First-principles data

* PbSnGeTe3 (Cm): HSE06 calculated E_gap 0.8 eV
* half-Heusler ScPtSb (F-43m): HSE06 calculated E_gap 0.9 eV